PBEsol run on AlGa₃InAs₅ (Imm2, orthorhombic) finished: mean electron mass = 0.03 m_e
r2SCAN run on AgLi₂Ge(110) surface (Fm3̄m, cubic), 6.6 Å thin film finished: work function = 3.9 eV
r2SCAN+D4 run on ordered InSe₀.₅S₀.₅ (P3m1, trigonal), sheet, 4 layers thick (remark: doubtful) finished: ionization energy = 5.8 eV
PBEsol run on indium phosphide, (110) film, t ≈ 8 Å, outermost P atoms replaced with N finished: ionization energy = 4.9 eV